Calculations on a sheet of MgFeClI2Br with LAK (remark: doubtful: it includes the strain energy of another functional's geometry) yield an alloy formation energy referenced to the corresponding MgFeClBr3 and MgFeClI3 sheets of -7.653 meV per atom.